Calculated properties

Task: estimate the r2SCAN+rVV10 result for C₂H₆(ads) on a-Al₂O₃, OH site density 7.2 /nm² (intact molecule, surface coverage 0.90 nm^-2) (remark: not checked against measurements; one small patch, and a learned potential made the glass; the surface is metastable, as it has a lower form).
Answer: adsorption energy, defined as E(adsorbate/surface) − E(surface) − E(free adsorbate) -0.33 eV

Task: estimate the PBE0-D3(BJ) result for gaseous SbH2(tBu).
Answer: molecular dipole moment 1.01 D, HOMO energy level -6.71 eV, calculated frontier orbital energy gap 6.21 eV, E_ZPVE 353.2 kJ mol⁻¹, standard molar entropy at 298 K 367 J/(mol K) and wavenumber of the strongest IR-active mode in the harmonic approximation 1944 1/cm